Calculated properties

Within ωB97X-D3(BJ), the transition state of the gas-phase oxidative addition Rh(acac)(cod) + HI → RhH(acac)(cod)I (singlet path; acac: acetylacetonate, cod: 1,5-cyclooctadiene) is found to have a breaking iodine–hydrogen bond distance of 1.91 Å, a breaking-bond I-H MBO of 0.45, a forming Rh–I bond length of 2.83 Å, a MBO(Rh···I) for the bond being formed of 0.60, a forming Rh–H bond length of 1.62 Å and a MBO(Rh···H) for the bond being formed of 0.50. a reaction intermediate of Mo(CO)5 + HI → MoHI(CO)5 (oxidative addition, gas phase) (total spin 0, having both the existing and the new bonds) was studied in ωB97X-D3(BJ), where its length of the I–H bond that is cleaved in the reaction equals 1.82 Å, its Mayer bond order for the iodine–hydrogen bond that undergoes cleavage in the reaction equals 0.52, its Mo-I bond distance (bond that forms during the reaction) equals 2.88 Å, its Mo–I Mayer BO (bond made in the reaction) equals 0.60, its Mo-H bond distance (bond that forms during the reaction) equals 1.84 Å and its Mo–H Mayer BO (bond made in the reaction) equals 0.39.